Calculated properties

α-Al2O3, substitutional Mo impurity at the Al site, charge +1, spin 1, about C1 symmetry, nucleus: Al with 6 O at 1.85 to 1.97 Å, 3.29 Å from the atom with the most spin by DD-PBE0 on HSE06 geometries => quadrupole coupling eQVzz/h of ²⁷Al 2.16 MHz, net spin on the atom (in its Voronoi cell) 0.004 electrons
AlN, substitutional Na impurity at the Al site, charge +1, spin 3/2, about C3v symmetry, nucleus: Al with 4 N at 1.87 to 1.91 Å, 1.91 Å from the atom with the most spin, mean of 3 alike by r2SCAN on HSE06 geometries => quadrupole coupling eQVzz/h of ²⁷Al 5.53 MHz, net spin on the atom (in its Voronoi cell) -0.001 electrons